DFT results

Task: estimate the r2SCAN meta-GGA result for Sr₃Mg₂In₃ (space group Immm, #71).
Answer: unscreened plasma energy of the conduction electrons 3.59 eV, smallest eigenvalue of the unscreened plasma frequency tensor 2.92 eV, position of the lowest plasmon resonance 10.82 eV, localized surface plasmon resonance quality factor −ε_1/ε_2 at 633 nm 0.44, solar-weighted absorptance of an optically thick sample 37 % and visible transmittance T_vis at a film thickness of 10 nm 29 %

Q: What does r2SCAN meta-GGA give for Ba₃Ga₄Sn₄ (space group Immm, #71)?
A: The formation energy is -0.55 eV per atom.

Task: estimate the r2SCAN meta-GGA result for BaPd9Ge2 (space group I41/amd).
Answer: principal component of the electric field gradient at the barium site 1.67 ×10²¹ V/m², EFG asymmetry parameter η at the Ba site 0.00, magnitude of C_Q(Ba) 9.54 MHz, highest NQR transition frequency for Ba 4.77 MHz, principal component of the electric field gradient at the germanium site 7.35 ×10²¹ V/m² and EFG asymmetry parameter η at the Ge site 0.42

Task: estimate the r2SCAN+rVV10 result for Cs₆MgBr₈ (space group Fm3̄m, #225).
Answer: distance to the convex hull 78 meV per atom, cohesive energy of the solid 3.15 eV per atom and density 3.45 g cm⁻³